First-principles data

In₂GaAlN₄ (Pm, no. 6) by GFN1-xTB (tight binding) -> energy relative to the composition-weighted average of Ga₃AlN₄ and In₃AlN₄ in their Pm forms -60.08 meV/atom